Simulation summary

gaseous As(NEtMe)2(OH), name: bis(ethylmethylamino)(hydroxy)arsine by G0W0@ωB97X-D3(BJ)//ωB97X-D3(BJ) (remark: not checked against measurements) => binding energy of occupied level 18 counted down from the HOMO, degenerate levels counted once 20.3 eV, binding energy of occupied level 19 counted down from the HOMO, degenerate levels counted once 21.8 eV, binding energy of occupied level 20 counted down from the HOMO, degenerate levels counted once 22.1 eV, binding energy of occupied level 21 counted down from the HOMO, degenerate levels counted once 23.9 eV, binding energy of occupied level 22 counted down from the HOMO, degenerate levels counted once 27.7 eV, binding energy of occupied level 23 counted down from the HOMO, degenerate levels counted once 30.5 eV